GGA-PBEsol predicts that PbCd5Se6 (space group C2/m) has a lowest zone-centre optic mode frequency (negative when imaginary) of 54.46 cm-1.
HSE06 gives Ni2Sn (space group Fd-3m) (remark: without LO-TO splitting) an ω_max(Γ) of 340 cm-1.
HISS gives NaIn3P2Te2 (space group P-4m2) (-3% biaxial strain in the (001) plane) a volume of 29.8 Å^3/atom.
r²SCAN predicts that NiCu2Zn (space group Fm-3m) has a calculated density of 9.010 g cm⁻³, an average distance from each atom to its closest neighbor of 2.468 Å, an a of 5.700 Å and a mean bond length between the Cu site and its 8 nearest neighbours of 2.468 Å.
SevenNet-l3i5 (machine-learned potential) predicts that Mn6Bi3Se2S (space group C2/m) (remark: not the ground state) has an incompressibility of 45 GPa.
PET-OMat-S+D3(BJ) (machine-learned potential) predicts that Sr5Se4Te (space group I4/m) has an elastic tensor component C44 of 19.16 GPa, a Voigt-Reuss-Hill Poisson ratio ν_VRH of 0.228, an isotropic aggregate V_P of 4.053 km/s, an isotropic aggregate V_S of 2.405 km/s and a Θ_D (elastic) of 251.5 K.
r²SCAN predicts that Pb2Sc2STe4 (space group R3m) has a computed bandgap energy of 0.00 eV.
HSEsol gives Ba3Cd3SbAs2H3 (space group R3) (on the lattice of Ba3Mg3SbAs2H3) a computed bandgap energy of 1.72 eV.
QSGW predicts that AuBiS2 (space group R-3m) (-1.5% biaxial strain in the (0001) plane) has a computed minimum vertical band gap of 2.787 eV.
r²SCAN gives V2Mn (space group I4/mmm) (-1.5% biaxial strain in the (110) plane, other dimensions held) (remark: without LO-TO splitting) an ω_max(Γ) of 384 cm-1.
SCAN+rVV10 predicts that Ti4C3 (space group Cmmm) has a ΔH_f of -0.96 eV/atom.
r²SCAN gives RbKS5 (space group Cm) a Θ_D (elastic) of 137.1 K.
HSE06 gives YRu2P2 (space group I4/mmm) a DOS within ~0.2 eV of E_F of 0.267 states/eV per atom.
LDA predicts that Sb2SeS3 (space group Cm) has a m_e* of 0.24 m_0.
GGA-PBEsol gives Rb2AgRhH6 (space group P-3m1) (-3% biaxial strain in the (0001) plane) a volume of 15.1 Å^3/atom.
r²SCAN gives SrCd3O4 (space group Pm-3m) (on the lattice of Cd3HgO4) a computed minimum vertical band gap of 0.877 eV.